r²SCAN+rVV10 gives the (010) facet of cobaltite (CoAsS) (spin-paired calculation) a surface energy of 1.23 J/m2.
r²SCAN predicts that the (102) surface of BeCdSi2As4 [I-4] has a surface energy of 0.76 J/m2.